Computed values

amorphous SiO2 with 4.1 OH/nm², reaction O-H* + MoO2Cl2 → O-MoO2Cl* + HCl at a full inhibitor layer of 2,2,6,6-tetramethyl-3,5-heptanedione (enol) (bound by Hthd + OH* → C11H19O2* + H2O; 1.4 per nm²), 1.45 nm² periodic slab model by r²SCAN+rVV10 (remark: one patch of a glass that a learned potential made; the reference layer relaxed to a lower form; the slab has a lower form) => Bader charge of the reacting O atom at the transition state -1.38 e, Bader charge of the reacting H atom at the transition state 0.53 e, Bader charge of the reacting Mo atom at the transition state 2.56 e, Bader charge of the reacting Cl atom at the transition state -0.60 e